Calculated properties

crystal; space group; method; result; measured
MoHgB; Imma; PBE0; "density 11.91 g/cm³; energy above competing phases 281 meV/atom"; -
cubic WCoBa2O6; Fm-3m, cubic; r2SCAN+U; "density 7.59 g/cm³; energy above competing phases -44 meV/atom"; -
HfGe2F8; C2/m; r2SCAN+rVV10; "density 4.80 g/cm³; energy above competing phases 76 meV/atom; cohesive energy 5.00 eV/atom"; -
monoclinic TiTaO7P; Pc, monoclinic; r2SCAN meta-GGA; "density 5.42 g/cm³; cohesive energy 6.50 eV/atom"; -
Th7Co4Ge3Si6; P-6; r2SCAN meta-GGA; "density 9.05 g/cm³; energy above competing phases 68 meV/atom; cohesive energy 5.73 eV/atom; states at Fermi level 0.58 per eV per atom"; -
monoclinic Zr4C2O; C2/m, monoclinic; r2SCAN meta-GGA; "density 6.61 g/cm³; energy above competing phases 55 meV/atom; cohesive energy 7.26 eV/atom; states at Fermi level 0.35 per eV per atom"; -
trigonal Ga2MgLuSrS6F; P312, trigonal; r2SCAN+rVV10; "density 3.91 g/cm³; energy above competing phases 148 meV/atom; cohesive energy 4.59 eV/atom"; -
CaSc2Se4; P2/m; r2SCAN+rVV10; "density 4.22 g/cm³; energy above competing phases 13 meV/atom; cohesive energy 5.13 eV/atom"; -
tetragonal AlSiAsO6; P42nm, tetragonal; r2SCAN meta-GGA; "density 4.90 g/cm³; energy above competing phases 62 meV/atom; cohesive energy 5.53 eV/atom"; -
triclinic PdCu27YSr13O28; P1, triclinic; B3LYP; density 5.29 g/cm³; -
hexagonal TiHf2MgN4; P-6m2, hexagonal; r2SCAN meta-GGA; "density 9.21 g/cm³; energy above competing phases 153 meV/atom; cohesive energy 6.45 eV/atom; states at Fermi level 0.20 per eV per atom"; -
orthorhombic Ga3PtRu2; Cmmm, orthorhombic; r2SCAN meta-GGA; "density 12.17 g/cm³; energy above competing phases -7 meV/atom; cohesive energy 4.96 eV/atom; states at Fermi level 0.21 per eV per atom"; -
V7Mn6Fe2; I4/mmm; r2SCAN meta-GGA; "density 6.80 g/cm³; energy above competing phases -4 meV/atom; cohesive energy 4.30 eV/atom; states at Fermi level 0.46 per eV per atom"; -
tetragonal In2SbAs; I-42d, tetragonal; r2SCAN+rVV10; "density 5.66 g/cm³; energy above competing phases 9 meV/atom; cohesive energy 3.06 eV/atom"; -
triclinic As6S5; P1, triclinic; r2SCAN+rVV10; "density 3.59 g/cm³; energy above competing phases 33 meV/atom; cohesive energy 3.18 eV/atom"; -
monoclinic Hf4As8O27; P21, monoclinic; r2SCAN meta-GGA; "density 4.71 g/cm³; energy above competing phases 33 meV/atom; cohesive energy 5.27 eV/atom"; -
orthorhombic NaGeN; Pnma, orthorhombic; optB86b-vdW; "density 3.92 g/cm³; energy above competing phases 65 meV/atom"; -
orthorhombic NiCo2Mn2Sb2; Pmn21, orthorhombic; r2SCAN meta-GGA; "density 8.46 g/cm³; cohesive energy 3.89 eV/atom; states at Fermi level 0.228 per eV per atom"; -
GeMoO5; Cmcm; r2SCAN+U; "density 4.91 g/cm³; energy above competing phases 155 meV/atom"; -
TlLu3V4O16; P-4m2; r2SCAN meta-GGA; "density 6.39 g/cm³; energy above competing phases 14 meV/atom; cohesive energy 6.15 eV/atom"; -
orthorhombic MoO2Cl2; Fmm2, orthorhombic; r2SCAN+rVV10; "density 3.17 g/cm³; energy above competing phases -36 meV/atom; cohesive energy 4.52 eV/atom"; MoO2Cl2 (phase not stated): density 3.31 g/cm³ (290 K)
Ru2AsP; P21/m; r2SCAN+rVV10; "density 8.99 g/cm³; energy above competing phases 46 meV/atom; cohesive energy 5.47 eV/atom; states at Fermi level 0.17 per eV per atom"; -
monoclinic V3KO8; P21/m, monoclinic; r2SCAN+rVV10; "density 3.46 g/cm³; cohesive energy 5.77 eV/atom"; -
orthorhombic PbZr5HfBa; Cmcm, orthorhombic; r2SCAN meta-GGA; "density 7.44 g/cm³; energy above competing phases 91 meV/atom; cohesive energy 5.08 eV/atom; states at Fermi level 1.07 per eV per atom"; -